Simulation summary

rev-vdW-DF2 run on CCC adsorbed on Ru(10-15) precovered with 14.8 O per nm², 1.35 nm² cell (remark: the layer rearranges into a higher form than its reference, and a lower one may exist; the search may have missed a lower arrangement of the layer) finished: Bader charge on the adsorbate (net) = -0.82 e, change in work function due to adsorption = 0.25 eV, highest harmonic vibrational frequency of the adsorbate = 1798 cm^-1
HSE06 run on Cr3Si-type V3As, r2SCAN structure (remark: this method found a gap on its coarse mesh, which may be false) finished: areal ballistic conductance for transport normal to the (001) plane = 0.197 ×10¹⁵ S/m², areal ballistic conductance for transport normal to the (110) plane = 0.207 ×10¹⁵ S/m², areal ballistic conductance for transport normal to the (111) plane = 0.209 ×10¹⁵ S/m²
RPBE//rev-vdW-DF2 run on reaction 1/2 [CoCl2]2(g) + 5/2 SiH3N(CH3)2(g) → CoSi2(s) + 1/2 SiCl4(g) + 5/2 HN(CH3)2(g) + 5/2 H2(g) (remark: this method missed its lab check, putting depositions too far uphill) finished: reaction energy (electronic) = -2.88 eV, ΔG at 200 °C with each gas at 1 bar = -3.83 eV, ΔG at 300 °C with each gas at 1 bar = -4.04 eV, ΔG at 400 °C with each gas at 1 bar = -4.25 eV
scalar-relativistic r²SCAN run on an isolated pair of neutral Si and Re atoms, lowest electronic state found, head-on collision, by centre-of-mass energy (remark: not checked against measurements) finished: minimum internuclear distance at a collision energy of 300 eV = 0.798 Å, minimum internuclear distance at a collision energy of 1000 eV = 0.565 Å, minimum internuclear distance at a collision energy of 3000 eV = 0.3956 Å
PBEsol on r²SCAN+rVV10 geometries run on Ta in place of Hf at the 180° domain wall on (100) in polar orthorhombic (Pca21) Hf0.5Zr0.5O2, with the tetragonal pattern reversed and the polar layers in register, cations ordered in planes that alternate along c, charge +1, defect at (0, 0, 0) of the non-polar parent's cell, one defect per 51 Å² of wall (remark: not checked against measurements; uncorrected for its images' field, which can attract the wall) finished: binding energy of the defect to the domain wall, positive for attraction = 0.077 eV, absolute energy difference between the two domains = 0.005 eV
optB88-vdW//rev-vdW-DF2 run on adsorbed CCHCHC on the Si termination of C49-TiSi2(021) (indexed with a < c < b) (remark: the same calculation in rev-vdW-DF2 missed its lab check) finished: formation energy (reference species: CH4(g), H2(g)) = 4.75 eV
ωB97M-V/SMD//B3LYP-D4 run on the aqueous cleavage of the Si-As bond of Si(OH)3-AsH2 (a cluster model of arsenic-doped silicon) by OH⁻, 3 further explicit waters, etchant at 1 mol/L, associative path (remark: this method missed its lab check; the change with temperature is unreliable) finished: Gibbs energy of activation at 80 °C taken as the largest increase from the reactants or any preceding minimum = 56.4 kJ/mol, log10 of the reaction rate per bond in 1/s from the Eyring equation at 80 °C with 1 M etchant = 4.5
rev-vdW-DF2//r²SCAN+rVV10 run on NiAl(110) (clean surface), reaction Hf(NMe2)4 → C8H23HfN4* + H* (by C-H scission; Hf(NMe2)4 = tetrakis(dimethylamido)hafnium), 0.92 nm² cell (remark: r2SCAN+rVV10 missed its lab check on barriers; crowded by its periodic images) finished: activation barrier relative to the adsorbed state = 1.01 eV, apparent activation energy relative to the separated reactants = -1.13 eV
rev-vdW-DF2//r²SCAN+rVV10 run on amorphous HfO2 with 6.7 OH per nm², reaction C3H9Si* + H2O → C3H10OSi + H* at a full inhibitor layer of methoxytrimethylsilane (bound by SiMe3(OMe) + H* → SiC3H9* + CH4O; 2.5 per nm²), 1.19 nm² cell (remark: r2SCAN+rVV10 missed its lab check on layers' densities and losses; one patch of a glass that a learned potential made) finished: activation barrier relative to the adsorbed state = 2.03 eV, apparent activation energy relative to the separated reactants = 1.18 eV, reaction energy before product desorption, relative to the separated reactants = -0.21 eV, overall energy change of reaction from isolated reactants to isolated products = 0.41 eV, E_des of the gaseous product = 0.62 eV
r²SCAN+rVV10 run on Cu_3 adsorbed on Si(100)-(2×1) with every dimer terminated as NH2–Si–Si–H and all NH2 ends on the same side of the row, lowest heaped or upright form (remark: may include a change of the surface itself; an atom lies within the surface) finished: shortest intracluster Cu–Cu distance = 2.35 Å, shortest adsorbate–H(surface) distance = 1.67 Å, Bader net charge on the supported cluster (positive = electron-deficient) = 0.28 e, net spin magnetisation of the cluster by Hirshfeld partitioning = 0.0 μ_B, cluster adhesion energy referenced to the unrelaxed gas-phase cluster in its supported shape (positive means bound) = 4.59 eV
dielectric-dependent range-separated hybrid r²SCAN run on O adatom on freestanding monolayer buckled arsenene (remark: an unsure charge correction; such values missed their lab check) finished: charge-state transition level (0/2−) referenced to the VBM = 3.19 eV, charge-state transition level (0/2−) under the CBM = -0.11 eV, vacuum-referenced (0/-2) charge transition level = -3.10 eV
B2GP-PLYP-D3(BJ)//ωB97X-D3(BJ) run on gaseous GaH3(PMe3), name: trihydrido(trimethylphosphine)gallium (remark: not checked against measurements; the ion is at best metastable) finished: E(neutral) − E(anion) at the optimised anion geometry (weakly bound fragments) = 1.10 eV
HSE06 on r²SCAN geometries run on amorphous phase of In-Ga-Zn-O with 1:1:4 cation stoichiometry, Zn atom (bonded to 4 O; 3.71 Å from the defect) at an O vacancy holding one H (charge +1; as H on metal; the missing O was bonded to 4 Zn; nearest metals Zn at 2.1 Å, Zn at 2.3 Å, Zn at 2.4 Å, Zn at 2.6 Å and Zn at 3.3 Å) (remark: such values missed their lab check; a learned potential made the glass; includes a lasting rearrangement of the glass) finished: C_Q (e²qQ/h) of ⁶⁷Zn = 16.5 MHz
dielectric-dependent range-separated hybrid r²SCAN run on O_N (inner site) in free-standing monolayer MoSi2N4 (remark: a shallow level, mostly set by the cell's size; depends on the cell's size; such values missed their lab check) finished: charge-state transition level (+/0) referenced to the VBM = 2.08 eV, donor ionization energy (+/0) = 0.77 eV, vacuum-referenced (+1/0) charge transition level = -3.94 eV
r²SCAN-D4//ωB97X-D3(BJ) run on electron-attachment-induced fragmentation of vapor-phase SiOCl(OH) into SiCl(OH)⁻ and neutral O (remark: not checked against measurements) finished: reaction threshold energy from thermochemistry at 0 K = 5.11 eV
HISS run on B on Si's site with added H near the interface of SiO2 on Si(001), 3.7 Å into the Si from interface 1 (remark: one site in one model; the passivant doesn't stay bonded at the defect; its depth differs with its charge; not checked against measurements) finished: binding energy Eb referenced to an isolated H atom, positive for a bound state, with the defect charge unchanged at -1 = 1.09 eV
ωB97M-V/SMD//B3LYP-D4 run on reaction in which HF2⁻ cleaves the Ge–N bond of Ge(OH)3-NHGe(OH)3, a model fragment of an oxidised germanium nitride surface, in an aqueous medium, 3 further explicit waters, etchant at 1 mol/L, associative path (remark: this method missed its lab check; the change with temperature is unreliable) finished: Gibbs energy of activation at 80 °C taken as the largest increase from the reactants or any preceding minimum = 36.3 kJ/mol, log10 of the reaction rate per bond in 1/s from the Eyring equation at 80 °C with 1 M etchant = 7.5
HSE06 on r²SCAN+rVV10 geometries run on B1-phase Al0.75Sc0.25N with Zr occupying 6.25% of the cation sites and 2.08% of the cation sites vacant for charge compensation, stress-free, one quasi-random Al32Sc12Zr3N48 cell (remark: this method missed its lab check) finished: calculated electronic band gap (counting any defect levels) = 2.13 eV
transition-state theory on r²SCAN+rVV10 run on one Mo atom coadsorbed with 0.25 monolayer of I on Ir(111) (remark: not checked against measurements; the adatom is metastable, as it's lower once it enters or rearranges the surface; the slab's magnetism may be an artefact; the added element's arrangement is assumed; the prefactor is assumed, and may be tenfold off) finished: adatom hop rate per path along the easy diffusion direction at 25 °C = 380 s⁻¹, adatom hop rate per path along the easy diffusion direction at 100 °C = 54000 s⁻¹, adatom hop rate per path along the easy diffusion direction at 250 °C = 1.7e+07 s⁻¹, adatom hop rate per path along the easy diffusion direction at 400 °C = 4.2e+08 s⁻¹
HSE06 run on polar o-ZrO2 with 12.5% of the cations replaced by Sm and 3.12% of the O sites left vacant as compensation, stress-free, one quasi-random Zr28Sm4O62 cell (remark: not checked against measurements; a more distorted form of the stress-free polar phase is lower) finished: Hill bulk modulus, BH = 197 GPa, G_VRH = 87 GPa
RPBE//rev-vdW-DF2 run on CH2NH(a) → CHNH(a) + H(a) on the Si-terminated (110) face of Mo5Si3 finished: forward barrier Ea,fwd, referenced to the adsorbed reactant = 1.18 eV, transition-state energy referenced to the vapour-phase reactant = -0.20 eV
ωB97X-D3(BJ) run on gaseous Hf(OMe)4(OH2)⁺, doublet, cation of: aquatetramethoxohafnium finished: highest Hirshfeld spin population among the individual methoxo ligands = 0.94, Hirshfeld spin population on the aqua ligand = 0.0
optB86b-vdW run on van der Waals stack of two oppositely oriented HfSe2 monolayers in the AbC AcB arrangement, at -4% biaxial strain, sites lettered from the bottom, anions in capitals (remark: not checked against measurements; rough, as the gap is nearly or fully closed) finished: change in electrostatic potential from the bottom vacuum to the top vacuum = 13.8 mV, rigid-layer shear (C) mode frequency = 11.2 cm^-1, rigid-layer compressional mode frequency = 27.4 cm^-1, electrostatic potential offset Δφ of the upper layer relative to the lower (averaged over atomic positions) = -2.3 mV
B2GP-PLYP-D3(BJ)//ωB97X-D3(BJ) run on the gas-phase dissociative electron attachment e⁻ + CoOCl → CoO⁻ + Cl (remark: not checked against measurements; a ground state's spin is unsure) finished: reaction threshold energy from thermochemistry at 0 K = 2.76 eV
RPBE//rev-vdW-DF2 run on Al(EtCp)I2 adsorbed on Al/Ir-terminated IrAl(110) (remark: the same calculation in rev-vdW-DF2 missed its lab check on binding energies) finished: adsorption Gibbs free energy ΔG_ads(T, p) at T = 200 °C and p = 10 Pa, harmonic approximation = 0.01 eV, adsorption Gibbs free energy ΔG_ads(T, p) at T = 300 °C and p = 10 Pa, harmonic approximation = 0.33 eV, adsorption Gibbs free energy ΔG_ads(T, p) at T = 400 °C and p = 10 Pa, harmonic approximation = 0.65 eV
r²SCAN run on low-density amorphous InGaZnO4 (5.24 g/cm³), O atom (bonded to 1 In and 2 Ga; 3.54 Å from the defect) at an O vacancy holding one H (charge +1; as H on metal; the missing O was bonded to 1 In and 2 Zn; nearest metals In at 1.9 Å, Zn at 2.2 Å, Zn at 2.3 Å, Zn at 3.3 Å and In at 4.1 Å) (remark: not checked against measurements; a learned potential made the glass; includes a lasting rearrangement of the glass; without the cell's charged background, about 0.2 eV higher per unit of positive charge; with the core hole its sign may differ) finished: O 1s binding energy shift in the initial-state approximation, relative to the O mean in the pristine film = 0.71 eV, defect-induced initial-state shift in the O 1s binding energy of the same atom = 0.24 eV
rev-vdW-DF2 run on TiCl4 adsorbed on the clean Ni(111) surface, coverage 1.20 per nm², reacted: split into TiCl3 (on Ni) and Cl (on Ni), 1 Ti-Cl bond opened (remark: the same calculation in r2SCAN+rVV10 missed its lab check; other products may be lower) finished: energy of reactive adsorption from the gas phase, negative for exothermic adsorption = -2.14 eV
optB88-vdW//r²SCAN+rVV10 run on bare Cu(111) surface, reaction [C6H4N3]* + Ru(tmm)(CO)3 → [C6H4N3]Ru(tmm)(CO)2* + CO (Ru(tmm)(CO)3 = tricarbonyl(trimethylenemethane)ruthenium) at a full inhibitor layer of benzotriazole (bound by benzotriazole → C6H4N3* + ½ H2; 4.7 per nm²), less one molecule per cell,, 1.48 nm² cell (remark: not checked against measurements) finished: apparent activation energy relative to the separated reactants = 1.65 eV, activation barrier relative to the adsorbed state = 2.39 eV, reaction energy before product desorption, relative to the separated reactants = 0.67 eV, overall energy change of reaction from isolated reactants to isolated products = 1.33 eV
ωB97M(2)//PBE0-D3(BJ) run on gas-phase reaction cyclo[C(CHCH2)CHCHCHCHCH] → cyclo[C(CHCH)CHCHCHCHCH] + H (remark: not checked against measurements) finished: ΔHr(T = 298 K) = 466.5 kJ/mol
GGA-PBEsol run on Pd in bcc Mo at the Σ = 3 symmetric tilt boundary, GB plane (112), rotation axis [1-10], one solute atom per 0.73 nm² (remark: only its sign in r2SCAN was checked against measurements) finished: Δ(2γ_int) per solute atom in the Rice-Wang model, solute at its most stable site on either fracture surface (negative = embrittling) = -0.96 eV
r²SCAN-D4//ωB97X-D3(BJ) run on vapor-phase elimination of atomic O from IrOCl4 to give IrCl4 (remark: not checked against measurements) finished: BDE at 0 K = 3.31 eV
transition-state theory on RPBE with PBEsol's prefactor run on single Mo adatom at a close-packed step of Ta(110) (remark: the same calculation in r2SCAN+rVV10 missed its lab check on barriers) finished: edge-diffusion jump rate per path along the base of the step at 25 °C = 3800 s⁻¹, edge-diffusion jump rate per path along the base of the step at 100 °C = 220000 s⁻¹, edge-diffusion jump rate per path along the base of the step at 250 °C = 2.2e+07 s⁻¹, edge-diffusion jump rate per path along the base of the step at 400 °C = 2.8e+08 s⁻¹